Computed values

Task: estimate the r2SCAN+D3(BJ) result for the (110) surface of Sr3Bi2O in Cmcm (3.8 Å film).
Answer: γ_surf 0.70 J m⁻²

Task: estimate the PET-OMat-S (machine-learned potential) result for the (100) facet of Ag5Al3 in #12 (film 13.9 angstroms in thickness).
Answer: γ_surf 0.69 J m⁻²

Task: estimate the PET-OMAD-S (machine-learned potential) result for the (11-20) facet of LiLuTe2 in #166 (film 18.9 angstroms in thickness).
Answer: γ_surf 0.49 J m⁻²

Task: estimate the MACE-MPA-0 (machine-learned potential) result for the (010) facet of PbSnS2 in #12 (film 4.1 angstroms in thickness).
Answer: γ_surf 0.10 J m⁻²

Q: What does r2SCAN+SOC give for the (11-20) facet of CdGaSbSe in #160 (film 10.8 angstroms in thickness) (remark: doubtful: it includes the strain energy of another functional's geometry)?
A: The γ_surf is 0.43 J m⁻².

Q: What does DFT-LDA give for the (11-20) surface of Ni2SnSb in P-6m2 (5.9 Å film) (remark: doubtful: it includes the strain energy of another functional's geometry)?
A: The γ_surf is 1.41 J m⁻².

Task: estimate the r2SCAN meta-GGA result for the (100) facet of RhAs in #62 (film 14.1 angstroms in thickness).
Answer: γ_surf 1.58 J m⁻²

Q: What does DFT (PBEsol) give for the (100) facet of LaPt2B2C in #139 (film 7.7 angstroms in thickness)?
A: The γ_surf is 1.95 J m⁻².

Q: What does r2SCAN meta-GGA give for the (11-20) surface of Zr2N2Te in P63/mmc (5.5 Å film)?
A: The γ_surf is 1.05 J m⁻².

Task: estimate the r2SCAN meta-GGA result for the (010) facet of RhAsS in #29 (film 11.5 angstroms in thickness).
Answer: γ_surf 1.51 J m⁻²

Task: estimate the r2SCAN+D3(BJ)+SOC result for the (110) surface of RhAuCuZn in F-43m (8.5 Å film).
Answer: γ_surf 1.99 J m⁻²

Q: What does DFT (PBEsol) give for the (010) facet of Rh2Si in #62 (film 7.8 angstroms in thickness)?
A: The γ_surf is 2.37 J m⁻².